tetragonal CrCo2Ir2ZnGa2 (space group P4mm)
functional: BEEF-vdW
magnetization M: 0.36 μB/atom

tetragonal BaZnCd6 (space group P4/mmm), -1% biaxial strain in the (110) plane
functional: r2SCAN meta-GGA
strain along the (110) plane normal: 1.324 %

tetragonal VCuIn2 (space group P4/mmm)
functional: PET-OMat-S (machine-learned potential)
C44: 56.94 GPa
ν_H: 0.296
aggregate compressional wave velocity V_P: 4.342 km s⁻¹
aggregate shear-wave velocity V_S: 2.337 km s⁻¹
elastic Debye temperature θ_D: 300.1 K

orthorhombic NbAg2 (space group Immm)
functional: r2SCAN meta-GGA
remark: without LO-TO splitting
top zone-centre optical mode: 174 cm⁻¹

Hg3Cd5S7Se (space group P3m1)
functional: Stillinger-Weber (force field)
lowest q = 0 optical phonon frequency ν_opt (minus sign if imaginary): 25.92 cm⁻¹

PtPdGeSi (space group Pm), -1% uniaxial strain along [001]
functional: rSCAN
electronic density of states near the Fermi level (within about 0.2 eV): 0.241 states/eV per atom

MnNiGe (space group P63/mmc)
functional: DFT (PBEsol)
electronic density of states near the Fermi level (within about 0.2 eV): 0.673 states/eV per atom
near-E_F spin polarization: -12.96 %
maximum spin magnetic moment on a single atom: 2.586 Bohr magnetons
E_MCA (positive: easy axis, negative: easy plane): 0.018 meV/atom
magnetocrystalline anisotropy energy density (positive for an easy axis): 0.240 MJ/m³
orbital magnetic moment μ_L of the most magnetic species: 0.012 Bohr magnetons

tetragonal Ba2Ni4Sn3Bi (space group P-4m2)
functional: DFT-LDA
electronic density of states near the Fermi level (within about 0.2 eV): 0.675 states/eV per atom

hexagonal Cd4Pd2GaAl (space group P-6m2), on the lattice of Mg4Pd2GaAl
functional: HSE06 hybrid DFT
electronic density of states near the Fermi level (within about 0.2 eV): 0.186 states/eV per atom

monoclinic Cd4HfGeO8 (space group C2/m)
functional: HSE06 hybrid DFT
calculated bandgap: 2.19 eV

tetragonal NbW4Mo5 (space group P4/mmm)
functional: r2SCAN meta-GGA
crystallographic density D_x: 13.59 g/cc
average nearest-neighbor distance ⟨d_NN⟩: 2.740 Å
lattice constant a: 3.173 Å
lattice parameter c: 15.88 Å
mean Nb-site bond distance (CN = 8): 2.779 Å

tetragonal BaAgPO4 (space group P-42_1m)
functional: HSE06 hybrid DFT
enthalpy of formation: -2.23 eV/atom

InGaAl2Sb4 (space group P222)
functional: DFT (PBEsol)
V/N: 23.9 Å³ per atom

trigonal Fe3Al2Ge (space group P-3m1), on the lattice of Fe3Al2Si
functional: DFT (PBEsol)
magnetization M: 0.15 μB/atom

trigonal HfSn3S8 (space group P3m1), on the lattice of TiSn3S8
functional: r2SCAN+D3(BJ)
average nearest-neighbor distance ⟨d_NN⟩: 2.546 Å
mean Hf-site bond distance (CN = 6): 2.529 Å

Hf6MnAsP (space group P-6), spins ferromagnetic
functional: optPBE-vdW
remark: doubtful
magnetization M: 0.11 μB/atom

tetragonal Mn4Co2GaSi (space group P-4m2), -1.2% biaxial strain in the (001) plane
functional: DFT (PBEsol)
remark: doubtful
strain along the (001) plane normal: 1.461 %

trigonal HfTi3Sn2 (space group P-3m1)
functional: MS-B86bl
remark: doubtful: the average over energy may be far from the value at the Fermi level itself, and can even change the other way
electronic density of states near the Fermi level (within about 0.4 eV): 0.830 states/eV per atom

cubic Cs2KYBr6 (space group Fm-3m)
functional: r2SCAN meta-GGA
remark: doubtful
electron effective mass m*: 1.28 m_0

orthorhombic CaZn2O3 (space group Immm)
functional: DFT-LDA
enthalpy of formation: -2.28 eV/atom

monoclinic C8H4N2 (space group P2_1/c)
functional: r2SCAN meta-GGA
remark: doubtful
electron effective mass m*: 2.81 m_0

trigonal BaBiSbO6 (space group P312)
functional: HSE06 hybrid DFT
enthalpy of formation: -1.67 eV/atom

orthorhombic CuAgPtNiAl4 (space group Pmmm)
functional: HSE06 hybrid DFT
electronic density of states near the Fermi level (within about 0.2 eV): 0.175 states/eV per atom

trigonal W2CrSe4Te2 (space group P3m1)
functional: r2SCAN meta-GGA
calculated bandgap: 0.71 eV

monoclinic AgAl2S3I (space group Cm)
functional: PET-OMat-S (machine-learned potential)
lowest q = 0 optical phonon frequency ν_opt (minus sign if imaginary): 27.70 cm⁻¹

rhombohedral Ga3AsTe3 (space group R3m), at 1.5 GPa
functional: r2SCAN meta-GGA
remark: doubtful: it relaxed to a cell whose proportions differ from the given one's by over 8%
calculated bandgap: 0.00 eV

triclinic Ta2Ga3 (space group P-1)
functional: PET-MAD-S 1.6 (machine-learned potential)
V/N: 16.3 Å³ per atom

Cd2SnGeP4 (space group Aem2)
functional: DFT (PBEsol)
enthalpy of formation: -0.06 eV/atom

tetragonal LaScOS2 (space group P4/nmm)
functional: r2SCAN0
calculated bandgap: 1.69 eV

tetragonal Mg2Pt9Ni (space group P4/mmm)
functional: r2SCAN meta-GGA
C33: 307.7 GPa
C44: 109.5 GPa
ν_H: 0.327
aggregate compressional wave velocity V_P: 4.418 km s⁻¹
aggregate shear-wave velocity V_S: 2.239 km s⁻¹
elastic Debye temperature θ_D: 304.2 K

tetragonal CoPt2Pd2 (space group I4/mmm), at 15 GPa
functional: v2-sregTM
magnetization M: 0.59 μB/atom

orthorhombic YInMn2O7 (space group Imma)
functional: DFT (PBEsol)
remark: doubtful
hole effective mass (harmonic mean over directions): 2.085 m_0